ZrTiNbAu (space group P4mm, no. 99) was studied in PET-OMat-S (machine-learned potential), where its bulk modulus equals 128 GPa.
Within DFT (PBEsol), Al2BPAs2 (space group P3m1, no. 156) is found to have a bulk modulus of 86 GPa.
InSiS3 (space group C2/m) was studied in rVV10, where its bulk modulus equals 30 GPa.
Ca4GaSb (space group P4/mmm, no. 123) was studied in PET-MAD-S 1.6 (machine-learned potential), where its bulk modulus equals 32 GPa.
Within r2SCAN meta-GGA, In2Al2AsBi3 (space group P-4m2, no. 115) is found to have a bulk modulus of 45 GPa.
Within DFT (PBEsol), NbWAsP (space group Imm2, no. 44) is found to have a bulk modulus of 212 GPa.
In2GeS (space group R-3m, no. 166) was studied in HSE06 hybrid DFT, where its bulk modulus equals 60 GPa.
In2Al2AsSb3 (space group R3m) was studied in PET-MAD-S 1.6 (machine-learned potential), where its bulk modulus equals 49 GPa.
Within DFT (PBEsol), Ti4AuInN2 (space group P-6m2, no. 187) is found to have a bulk modulus of 170 GPa.
Within HSE12s, Mg2YAg3 (space group P4/mmm, no. 123) is found to have a bulk modulus of 59 GPa.
Within PET-OMat-S (machine-learned potential), ScTiMn4 (space group F-43m, no. 216) is found to have a bulk modulus of 166 GPa.
CoPt3 (space group I4/mmm, no. 139) was studied in DFT (PBEsol), where its bulk modulus equals 266 GPa.
PdNiIn2 (space group Fm-3m, no. 225) was studied in MACE-MPA-0 (machine-learned potential), where its bulk modulus equals 116 GPa.
HfZnCuAl (space group F-43m, no. 216) was studied in HSE06 hybrid DFT, where its bulk modulus equals 121 GPa.
Within PET-MAD-S 1.6 (machine-learned potential), RhCu2Ga (space group P4/mmm, no. 123) is found to have a bulk modulus of 159 GPa.
BaTiN2 (space group P4/nmm) was studied in DFT-LDA, where its bulk modulus equals 124 GPa.
CaOF (space group C2/m) was studied in DFT (PBEsol), where its bulk modulus equals 93 GPa.
Within HSE06 hybrid DFT, LiCuC2 (space group P4/mmm, no. 123) is found to have a bulk modulus of 52 GPa.
Sc3In3TiSe8 (space group R-3m, no. 166) was studied in DFT (PBEsol), where its bulk modulus equals 40 GPa.
Within MACE-MPA-0 (machine-learned potential), Hf2SnBiSb2 (space group Cm, no. 8) is found to have a bulk modulus of 91 GPa.
BiSb3SeTe5 (space group Cm, no. 8) was studied in rVV10, where its bulk modulus equals 34 GPa.
Within DFT (PBEsol), HfRuIrAl (space group F-43m, no. 216) is found to have a bulk modulus of 234 GPa.
In experiments on CuGaSe2 (chalcopyrite, I-42d), the bulk modulus is 71 GPa. Within DFT (PBEsol), CuAu-type CuGaSe2 is found to have a bulk modulus of 70 GPa.
Y2InGaN4 (space group Amm2) was studied in DFT (PBEsol), where its bulk modulus equals 128 GPa.
Ti6Ga2P (space group P-62m, no. 189) was studied in PET-OMat-S (machine-learned potential), where its bulk modulus equals 128 GPa.
Pd2Ag3 (space group R-3m) was studied in DFT (PBEsol), where its bulk modulus equals 151 GPa.
Within SevenNet-l3i5 (machine-learned potential), Cu2CoSiSe4 (space group I-42m, no. 121) is found to have a bulk modulus of 63 GPa.
Cu2FeBr4 (space group I-42m, no. 121) was studied in DFT (PBEsol), where its bulk modulus equals 23 GPa.
Sr3La4O9 (space group R32) was studied in MACE-MPA-0 (machine-learned potential), where its bulk modulus equals 90 GPa.
Within DFT (PBEsol), Na2SnZrS4 (space group P2/m, no. 10) is found to have a bulk modulus of 45 GPa.
CsRbPb2Br6 (space group Pmn2_1, no. 31) was studied in MACE-MPA-0 (machine-learned potential), where its bulk modulus equals 12 GPa.
AgHgBi2As2 (space group Pm, no. 6) was studied in DFT (PBEsol), where its bulk modulus equals 56 GPa.